First-principles data

compound, case, method, remark, nuclear quadrupole coupling constant C_Q of ¹⁷O [MHz]
"InGaZnO4 (amorphous, low density, 5.53 g/cm³)", "O atom (bonded to 1 In and 2 Ga; 3.02 Å from the defect) at an O vacancy (charge +2; the missing O was bonded to 2 In, 1 Ga and 1 Zn; nearest metals Zn at 2.2 Å, In at 2.5 Å, In at 2.6 Å, Ga at 3.0 Å and Ga at 3.3 Å)", LAK on r²SCAN geometries, such values missed their lab check; a learned potential made the glass; includes a lasting rearrangement of the glass, 5.40